Calculated properties

Crystal	Space group	Case	Theory	Result	experiment
Hf2WTiO8	C2/m	-	PET-MAD-S 1.6 (machine-learned potential)	shear modulus (Hill average) 79.16 GPa; Young's modulus (Hill average) 212.3 GPa; Poisson's ratio (Hill average) 0.341; longitudinal speed of sound in a polycrystal 6.233 km/s; transverse speed of sound in a polycrystal 3.064 km/s; elastic Debye temperature 450.4 K	-
CdZnHf4O10	Amm2	-	MACE-MPA-0 (machine-learned potential)	shear modulus (Hill average) 49.01 GPa; Young's modulus (Hill average) 131.1 GPa; Poisson's ratio (Hill average) 0.338; longitudinal speed of sound in a polycrystal 5.119 km/s; transverse speed of sound in a polycrystal 2.534 km/s; elastic Debye temperature 348.9 K	-
CdCuO2	R3m	-	SevenNet-l3i5 (machine-learned potential)	shear modulus (Hill average) 14.54 GPa; Young's modulus (Hill average) 41.68 GPa; elastic constant C11 132.9 GPa; elastic constant C12 94.98 GPa; elastic constant C13 79.92 GPa; elastic constant C33 157.8 GPa	-
ZB GaAs	-	-	DFT-r2SCAN	shear modulus (Hill average) 47.68 GPa; Young's modulus (Hill average) 117.3 GPa; elastic constant C11 117.0 GPa; elastic constant C12 49.89 GPa; elastic constant C44 60.32 GPa	shear modulus 46.6 GPa, Young's modulus 116 GPa, C11 118.8 GPa (single crystal, 293 K, ultrasonic), C12 53.8 GPa (cubic, single crystal), C44 59.5 GPa (cubic)
Pd4GeSi	P-6	-	MACE-MPA-0 (machine-learned potential)	shear modulus (Hill average) 49.75 GPa; Young's modulus (Hill average) 135.4 GPa; elastic constant C11 229.5 GPa; elastic constant C12 133.4 GPa; elastic constant C13 143.0 GPa; elastic constant C33 176.5 GPa	-
CoCuAl	I4mm	-	PET-OMat-S (machine-learned potential)	shear modulus (Hill average) 67.47 GPa; Young's modulus (Hill average) 176.4 GPa; elastic constant C11 201.2 GPa; elastic constant C12 128.5 GPa; elastic constant C13 133.5 GPa; elastic constant C33 179.3 GPa	-
NaO3Cl	P21/m	-	DFT-PBEsol	shear modulus (Hill average) 6.83 GPa; Young's modulus (Hill average) 18.75 GPa; Poisson's ratio (Hill average) 0.373; longitudinal speed of sound in a polycrystal 3.646 km/s; transverse speed of sound in a polycrystal 1.640 km/s	NaO3Cl (cubic, P213): shear modulus 13.8 GPa (298 K, Hill average of single-crystal constants, ultrasonic pulse), Poisson's ratio 0.277 (298 K, Hill average of single-crystal constants, resonance), longitudinal speed of sound 4.209 km/s (298 K, Hill average of single-crystal constants, resonance), transverse speed of sound 2.337 km/s (298 K, Hill average of single-crystal constants, resonance)
Pd3Pt	Pm-3m	in the unit cell of Fe3Pt	EAM (force field)	shear modulus (Hill average) 95.81 GPa; Young's modulus (Hill average) 271.2 GPa; elastic constant C11 587.2 GPa; elastic constant C12 504.6 GPa; elastic constant C44 166.5 GPa; Poisson's ratio (Hill average) 0.415	-